platinum interstitial in amorphous HfO₂, defect charge -1, E_F at mid-gap, mean over cells (lowest-energy site in each) by r2SCAN (remark: not checked against measurements; a learned potential made the glass; the glass settled further in some cells) → dissolution energy relative to bulk Pt 3.58 eV, incorporation energy relative to an isolated Pt atom -2.09 eV
Ti (No. 194), Sc_Ti center by r2SCAN (remark: not checked against measurements) → dissolution energy of Sc, referenced to bulk Sc 0.25 eV
Ta₂C (No. 164), Re_Ta center by RPBE on r2SCAN geometries (remark: not checked against measurements) → heat of solution of rhenium (references: bulk Re and bulk Ta) 1.20 eV
NbC (No. 225), Ir_C center by optB86b-vdW on r2SCAN geometries (remark: not checked against measurements) → Ir impurity formation energy, referenced to bulk Ir and diamond 4.29 eV
tungsten interstitial in amorphous HfAl₂O₅, defect charge +1, E_F at mid-gap, mean over cells (lowest-energy site in each) by r2SCAN (remark: not checked against measurements; a learned potential made the glass; the glass settled further in some cells) → dissolution energy relative to bulk W 4.25 eV, incorporation energy relative to an isolated W atom -3.68 eV
zirconium interstitial in amorphous W₂C, optimized from starting points in the largest free-volume pockets, avg. over sites by PBEsol on r2SCAN geometries (remark: not checked against measurements; a learned potential made the glass; an estimate, as the glass settled further at some sites) → dissolution energy relative to bulk Zr -0.41 eV
Ta₄N₃ (No. 139), Pd_N center, vacancy-ordered rock-salt structure, lowest-energy inequivalent site by optB86b-vdW on r2SCAN geometries (remark: not checked against measurements) → E_sol(Pd) vs. bulk Pd and N₂ 6.94 eV
TiAlN₂ (No. 141), interstitial vanadium, alloy with an ordered atomic arrangement by RPBE on r2SCAN geometries (remark: not checked against measurements; a lower, disordered structure isn't counted; it pushes an atom of Al off its site) → dissolution energy of V, referenced to bulk V 7.77 eV
RuAl (No. 221), Os_Al center, chemical-potential range limited by precipitation of the pure elements or by vacancies forming spontaneously, without other compounds as competing phases by PBEsol on r2SCAN geometries (remark: not checked against measurements) → heat of solution of bulk osmium at the Ru-rich limit 0.86 eV, heat of solution of bulk osmium at the Al-rich limit 2.11 eV
TiSi2 (Cmcm), interstitial Au by PBEsol on r2SCAN geometries (remark: not checked against measurements) → dissolution energy of Au, referenced to bulk Au 3.97 eV
NbSi₂ (No. 180), one H atom captured by the Si monovacancy, H coordination: 1 Si + 1 Nb, incl. E_f of the Si vacancy, μ_H from H₂(g), μ_Si from elemental Si by RPBE on rescaled r2SCAN geometries (remark: not checked against measurements) → E_sol (no ZPE) 2.37 eV, ZPE-corrected solution energy (ZPE from r2SCAN) 2.42 eV
Ru2Al3 (I4/mmm), Ni on Al's site, the lowest of the inequivalent sites, rich limits set by the pure elements or spontaneous vacancies, ignoring other compounds by optB86b-vdW on r2SCAN geometries (remark: not checked against measurements) → heat of solution of bulk nickel at the Ru-rich limit 0.43 eV, heat of solution of bulk nickel at the Al-rich limit 1.55 eV
TaC (Fm-3m), S trapped at a vacancy of C, S next to 6 Ta and 12 C, including the vacancy's formation, S taken from H2S with release of H2, removed C referred to the pure element by r2SCAN+rVV10 on rescaled r2SCAN geometries (remark: not checked against measurements) → E_sol (no ZPE) 1.68 eV, ZPE-corrected solution energy (ZPE from r2SCAN) 1.61 eV
cobalt interstitial in amorphous Si₄O₅N₂, defect charge -1, E_F at mid-gap, mean over cells (lowest-energy site in each) by r2SCAN (remark: not checked against measurements; a learned potential made the glass) → dissolution energy relative to bulk Co 2.73 eV, incorporation energy relative to an isolated Co atom -1.90 eV
AuAl₂ (No. 225), Nb_Al center, chemical-potential range limited by precipitation of the pure elements or by vacancies forming spontaneously, without other compounds as competing phases by optB86b-vdW on r2SCAN geometries (remark: not checked against measurements) → heat of solution of bulk niobium at the Au-rich limit 1.17 eV, heat of solution of bulk niobium at the Al-rich limit 1.83 eV
densified a-SiO₂ with one extra Ga atom, defect charge +1, E_F at mid-gap, mean over cells (lowest-energy site in each) by r2SCAN (remark: not checked against measurements; the glass is a bond-switching model) → dissolution energy relative to bulk Ga 1.04 eV, incorporation energy relative to an isolated Ga atom -1.80 eV